We ran r²SCAN on KGeSiH [Pmn2_1, orthorhombic] and found that its theoretical direct gap E_g^dir is 1.41 eV.